bare Mo(110) slab, tetrakis(dimethylamido)molybdenum adsorbed on a full inhibitor layer of acetic acid (bound by AcOH → C2H3O* + O* + ½ H2; 3.9 per nm²), supercell area 1.54 nm², p_gas = 10 Pa | transition-state theory on rev-vdW-DF2//r2SCAN+rVV10 (remark: not checked against measurements; the adsorbed precursor is ionized, so this holds only at about one per cell; with estimated vibrations) | log10 of the equilibrium fractional coverage by the intact molecule, ignoring reactions (250 °C) -5.2
a parallel bilayer of GaS in AbbA BccB stacking, sites lettered from the bottom, anions in capitals | HSE06-D3(BJ) on r2SCAN+rVV10 geometries (remark: not checked against measurements) | electrostatic potential step (vacuum above minus below) -7.0 mV